Computed values

r2SCAN+rVV10 gives NpTl2KBr8 in No. 12 a nearest-neighbour Np–Br distance of 2.74 Å, a nearest-neighbour Tl–Br distance of 2.78 Å and a nearest-neighbour K–Br distance of 3.17 Å. r2SCAN+rVV10 shifted to the HSE06 gap predicts that BiTlSeS in No. 160 has an index of refraction at 589 nm for light polarized perpendicular to the c-axis of 4.84 and a refractive index for 589 nm light polarised parallel to the c-axis of 4.79.